Computed values

r2SCAN + transition-state theory with a kT/h prefactor gives a Si dangling bond with three O back bonds near the interface of SiO<sub>2</sub> on 4H-SiC{0001} polar faces (4.6 Å into the amorphous SiO2 from interface 1, the Si face, (0001), of 4H-SiC against SiO2, total charge 0, reaction: Si-H + H2O → Si-OH + H2) (remark: one path at one site in one model; not checked against measurements) a log10 of the ZPE-corrected forward rate constant in s⁻¹ at 125 °C of -8.0, a log10 of the ZPE-corrected forward rate constant in s⁻¹ at 400 °C of 0.8, a log10 of the ZPE-corrected reverse rate constant in s⁻¹ at 125 °C of -20.3 and a log10 of the ZPE-corrected reverse rate constant in s⁻¹ at 400 °C of -6.5.
r2SCAN + transition-state theory with a kT/h prefactor gives ordinary oxygen site in the vicinity of the interface of amorphous Al<sub>2</sub>O<sub>3</sub> on amorphous InGa<sub>3</sub>Zn<sub>2</sub>O<sub>8</sub> (3.0 Å into the amorphous Al2O3 from interface 1, total charge +1, reaction: O-H → H on another O, sought towards the channel's middle) (remark: one path at one site in one model; not checked against measurements) a log10 of the ZPE-corrected forward rate constant in s⁻¹ at 125 °C of 7.1, a log10 of the ZPE-corrected forward rate constant in s⁻¹ at 400 °C of 9.7, a log10 of the ZPE-corrected reverse rate constant in s⁻¹ at 125 °C of 10.5 and a log10 of the ZPE-corrected reverse rate constant in s⁻¹ at 400 °C of 11.7.
HISS + transition-state theory with a kT/h prefactor predicts that host Hf-O bond close to the interface of an amorphous HfO<sub>2</sub> film on amorphous In<sub>2</sub>O<sub>3</sub> (2.0 Å into the amorphous HfO2 from interface 1, total charge 0, reaction: Hf-O + H2 → Hf-H + H-O) (remark: one path at one site in one model; may include a change elsewhere in the stack; not checked against measurements) has a log10 of the ZPE-corrected forward rate constant in s⁻¹ at 125 °C of 1.7, a log10 of the ZPE-corrected forward rate constant in s⁻¹ at 400 °C of 6.5, a log10 of the ZPE-corrected reverse rate constant in s⁻¹ at 125 °C of 6.5 and a log10 of the ZPE-corrected reverse rate constant in s⁻¹ at 400 °C of 9.4.
r2SCAN+rVV10 + transition-state theory with a kT/h prefactor gives ordinary Ge–Ge bond in the vicinity of the Ge(001)/GeO<sub>2</sub> interface (1.1 Å into the Ge from interface 1, total charge 0, reaction: Ge-Ge + HF → Ge-F + H-Ge) (remark: one path at one site in one model; more than one step, with one saddle converged; not checked against measurements) a log10 of the ZPE-corrected forward rate constant in s⁻¹ at 125 °C of -16.4, a log10 of the ZPE-corrected forward rate constant in s⁻¹ at 400 °C of -4.2, a log10 of the ZPE-corrected reverse rate constant in s⁻¹ at 125 °C of -1.5 and a log10 of the ZPE-corrected reverse rate constant in s⁻¹ at 400 °C of 4.6.
r2SCAN + transition-state theory with a kT/h prefactor predicts that an O vacancy near the interface of Si4O5N2 on Si(001) (0.8 Å into the amorphous Si4O5N2 from interface 1, total charge +1, reaction: among the atoms of Si-H-Si, a step that breaks Si-H and forms N-H) (remark: one path at one site in one model; a more direct path may be much lower; not checked against measurements) has a log10 of the ZPE-corrected forward rate constant in s⁻¹ at 125 °C of -24.0, a log10 of the ZPE-corrected forward rate constant in s⁻¹ at 400 °C of -8.7, a log10 of the ZPE-corrected reverse rate constant in s⁻¹ at 125 °C of -4.8 and a log10 of the ZPE-corrected reverse rate constant in s⁻¹ at 400 °C of 2.7.
HISS + transition-state theory with a kT/h prefactor predicts that a Ge dangling bond (backed by two Si and one Ge) near the interface of SiO2 on relaxed Si0.75Ge0.25(001) (0.9 Å into the Si0.75Ge0.25 from interface 1, total charge +1, reaction: Ge-H + H in a bond of the channel → bare Ge + H2) (remark: one path at one site in one model; the same calculation in HSE06 missed its lab check) has a log10 of the ZPE-corrected forward rate constant in s⁻¹ at 125 °C of -2.5, a log10 of the ZPE-corrected forward rate constant in s⁻¹ at 400 °C of 4.0, a log10 of the ZPE-corrected reverse rate constant in s⁻¹ at 125 °C of 6.9 and a log10 of the ZPE-corrected reverse rate constant in s⁻¹ at 400 °C of 9.6.
r2SCAN + transition-state theory with a kT/h prefactor gives a regular O atom near the interface of amorphous Al2O3 on bixbyite In2O3(001) (3.1 Å into the amorphous Al2O3 from interface 2, total charge +1, reaction: O-H → H on another O, sought towards the channel's middle) (remark: one path at one site in one model; may include a change elsewhere in the stack; an end point may not be fully relaxed; not checked against measurements) a log10 of the ZPE-corrected forward rate constant in s⁻¹ at 125 °C of 8.2 and a log10 of the ZPE-corrected forward rate constant in s⁻¹ at 400 °C of 10.4.
r2SCAN+rVV10 + transition-state theory with a kT/h prefactor predicts that Si DB with Si_2O backbonding near the interface of HfO<sub>2</sub>/SiO<sub>2</sub>/Si(001) (0.6 Å into the Si from interface 1, the upper (001) face of Si against SiO2, total charge 0, reaction: Si-F + H2O → Si-OH + HF) (remark: one path at one site in one model; not checked against measurements) has a log10 of the ZPE-corrected forward rate constant in s⁻¹ at 125 °C of -1.2, a log10 of the ZPE-corrected forward rate constant in s⁻¹ at 400 °C of 4.8, a log10 of the ZPE-corrected reverse rate constant in s⁻¹ at 125 °C of -21.2 and a log10 of the ZPE-corrected reverse rate constant in s⁻¹ at 400 °C of -7.0.